Formula	Symmetry	Theory	Ba-projected mean phonon frequency [cm⁻¹]	Sr-projected mean phonon frequency [cm⁻¹]	S-projected mean phonon frequency [cm⁻¹]
orthorhombic BaSr4S5	Immm, no. 71	r2SCAN+rVV10	100	119	197